Within r2SCAN+rVV10 with HSE06 band edges, monoclinic ScAl3N4(010) [wurtzite (11-20)] covered by cubic MgAl2O4(111) is found to have a valence band offset of MgAl2O4 with respect to ScAl3N4 of -0.935 eV and a conduction band offset of MgAl2O4 with respect to ScAl3N4 of 1.29 eV.
Within HSE06 with spin–orbit coupling, an In0.125Al0.6875Ga0.1875N/GaN heterostructure (substrate: In0.1875Ga0.8125N(0001)) is found to have a conduction band offset of GaN with respect to In0.125Al0.6875Ga0.1875N of -0.435 eV and a calculated Eg(GaN) of 2.93 eV.
cubic CdF2(111) on a rhombohedral RbHoS2(11-20) substrate was studied in r2SCAN+rVV10, where its interfacial work of separation equals 1.19 J m-2, its shortest film–substrate distance equals 2.17 Å and its interface dipole equals 0.159 eV.
Within DFT-r2SCAN, InAgTi6 (P4/mmm, no. 123) is found to have a crystal density of 5.99 g/cm^3, a cohesive energy of the solid of 4.22 eV per atom and an electronic DOS g(EF) of 0.434 per eV per atom.
trigonal ZrTe2(0001) on a tetragonal SnO2(110) substrate was studied in r2SCAN+rVV10, where its shortest film–substrate distance equals 2.97 Å and its interface dipole equals -1.09 eV.
Within DFT-r2SCAN, Os3TiZrSc (P3m1, no. 156) is found to have a crystal density of 12.93 g/cm^3, a cohesive energy of the solid of 7.02 eV per atom and an electronic DOS g(EF) of 0.31 per eV per atom.
Within DFT-r2SCAN, Tc4N (C2/m, no. 12) is found to have a magnetization M of 0.0 μ_B/atom.
zinc-blende ZnTe(100) covered by rock-salt LiF(100) was studied in r2SCAN+rVV10 with HSE06 band edges, where its valence band offset of LiF with respect to ZnTe equals -5.50 eV and its conduction band offset of LiF with respect to ZnTe equals 4.31 eV.
the (111) Be2OsNi2Pa surface (Cmmm, no. 65) (no spin) was studied in DFT-r2SCAN, where its γ_surf equals 2.4 J m-2.
Zr9O10 (C2, no. 5) (compare: mixture) was studied in RPBE against the same mixture relaxed again, where its RPBE energy relative to the mixture of competing phases equals 44 meV/atom.
Within HSE06 with spin–orbit coupling, In0.75Ga0.25As/In0.0625Al0.9375As on InP(001) is found to have a conduction band offset of In0.0625Al0.9375As with respect to In0.75Ga0.25As of 0.793 eV, a valence band offset of In0.75Ga0.25As with respect to In0.0625Al0.9375As of 0.418 eV, a calculated Eg(In0.75Ga0.25As) of 0.448 eV and a calculated Eg(In0.0625Al0.9375As) of 1.66 eV.
Within r2SCAN+rVV10 with HSE06 band edges, Fm-3m Ar(110) on R-3 CaSnF6(01-12) is found to have a valence band offset of Ar with respect to CaSnF6 of 0.528 eV and a conduction band offset of Ar with respect to CaSnF6 of 2.97 eV.